Simulation summary

r2SCAN+rVV10 predicts that SrFe2OS2 (space group Pmmn) has a mean atomic volume of 18 Å^3/atom.

r2SCAN gives CoTaO4 (space group I41md, no. 109) a mean atomic volume of 10 Å^3/atom.

r2SCAN predicts that CsBaH3 (space group Pnma, no. 62) has a B0 of 16 GPa.

Experiment gives SiC (P63mc) a formation enthalpy of -65.2 kJ/mol, or -0.338 eV/atom (6H, 298 K). HSE06+D3 gives 6H-SiC (space group P63mc, no. 186) a ΔEf of -0.4 eV atom⁻¹.

r2SCAN+D4 predicts that NdSiC6 (space group P6/mmm, no. 191) has a B0 of 132 GPa.

G0W0 with spin-orbit coupling gives AlBr (space group F-43m, no. 216) a calculated E_gap of 2.9 eV.

r2SCAN predicts that PbMgGeS4 (space group I-4, no. 82) has a mass density of 4.28 g/cm3 and an E_coh per atom of 3.70 eV atom⁻¹.

r2SCAN+rVV10 predicts that BaLa2ZnSe5 (space group Pnma) has a ΔEf of -2.0 eV atom⁻¹.

r2SCAN+rVV10 predicts that Ti5W2O16 (space group C2/m, no. 12) has a B0 of 118 GPa.

r2SCAN gives Sc4HfN5 (space group Immm, no. 71) a mass density of 6.25 g/cm3, a decomposition energy (negative if stable) of 6 meV per atom, an E_coh per atom of 6.83 eV atom⁻¹ and a density of states at the Fermi level of 0.13 per eV per atom.

r2SCAN gives the (311) surface of Sr2CoAlO6 (space group Fm-3m) an E_surf of 1.1 J m-2.

r2SCAN gives Mn2Pd6B (space group Fm-3m, no. 225) a mass density of 9.78 g/cm3, a decomposition energy (negative if stable) of -57 meV per atom, an E_coh per atom of 4.58 eV atom⁻¹ and a density of states at the Fermi level of 0.18 per eV per atom.

a learned potential, on slabs that it relaxed and DFT didn't predicts that A-site-ordered perovskite LaCu3Fe4O12 has a ⟨γ⟩_Wulff (MLIP-relaxed slabs, not DFT-relaxed) of 1.43 J m-2, a fractional contribution of the dominant facet family to the Wulff surface area, using MLFF-relaxed rather than DFT-relaxed slabs of 57 %, a flatness of the Wulff construction from slabs optimized with a machine-learned interatomic potential and not with DFT of 1, a Wulff shape elongation (MLIP-relaxed slabs, no DFT relaxation) of 1 and a Wulff shape sphericity (MLIP-relaxed slabs, no DFT relaxation) of 0.96.

r2SCAN gives K3BiO3 (space group P213) a shear modulus μ of 11 GPa and a modulus of elasticity in tension of 28 GPa.

r2SCAN+rVV10 gives a (001) slab of Cs2Sc4S5 (space group P-1, no. 2) an E_surf of 0.1 J m-2.

HSE06 gives NH4SmI4 (space group P2/c) (remark: 4f levels left out) a calculated lowest direct bandgap of 4.14 eV and a calculated band gap with SOC of 3.91 eV.

HSE06 predicts that Ba3SnO5 (space group P4/mmm, no. 123) has a calculated E_gap of 4.1 eV.

r2SCAN+rVV10 gives BaSr(O2)2 (space group P21/m) a magnetic moment of 0.0 μB/atom.

PBE0 gives Sr23BeZr4O32 (space group Cm) a ΔEf of -3.0 eV atom⁻¹.

DD-r2SCANH with spin-orbit coupling predicts that LiSr2BiSe (space group P21/m, no. 11) has a calculated E_gap of 1.3 eV.

r2SCAN+rVV10 gives As2SeS2 (space group P21/c, no. 14) a ΔEf of -0.1 eV atom⁻¹.

r2SCAN+rVV10 gives Al2VTe4 (space group R-3m, no. 166) an interlayer sliding barrier of 1.43 meV/Å² and a barrier height for layer gliding (at the higher-barrier gap where there are two) of 1.43 meV/Å².

r2SCAN gives Ga2SiO5 (space group Pnnm, no. 58) a mass density of 4.42 g/cm3, a decomposition energy (negative if stable) of 19 meV per atom and an E_coh per atom of 5.49 eV atom⁻¹.

r2SCAN gives Ga2Ta3W3N9 (space group P31m, no. 157) a ΔEf of -0.6 eV atom⁻¹.

r2SCAN predicts that Nd3Y3Mg23 (space group R3m, no. 160) has a B0 of 42 GPa.

r2SCAN predicts that ZrZn3Al2 (space group P4/mmm, no. 123) has a mean atomic volume of 16 Å^3/atom.

r2SCAN+rVV10 predicts that Li3CuO3 (space group P42/mnm, no. 136) has a mean atomic volume of 9 Å^3/atom.

r2SCAN+rVV10 predicts that Sc20O19 (space group I4/m, no. 87) has a magnetic moment of 0.0 μB/atom.

PBEsol predicts that a (041) slab of HfZn (space group Cmcm, no. 63) has an E_surf of 1.9 J m-2.

r2SCAN+rVV10 predicts that Ba3Ge4Se (space group Pnma, no. 62) has a mean atomic volume of 32 Å^3/atom.

r2SCAN predicts that Mn3Co3Ga2 (space group Pmmm, no. 47) has a mean energy for a set of vacant lattice sites of 1.28 eV.

r2SCANh gives Ba31CaTi7SiN32 (space group P1) a ΔEf of -1.0 eV atom⁻¹.